DFT results

At the DFT (r2SCAN) level, Y<sub>2</sub>Ag<sub>3</sub>BiSe<sub>6</sub> (#12) shows an energy above hull of 30 meV/atom, a cohesive energy of 3.89 eV/atom, a density of 6.71 g/cm³ and a formation energy with spin-orbit coupling of -1.008 eV/atom.